Crystal, Symmetry, Method, Average volume per atom [Å3/atom]
trigonal Sr6NiPt, P312, SevenNet-l3i5 (machine-learned potential), 43.1
monoclinic MgPdAuZn5, C2/m, DFT (PBEsol), 15.2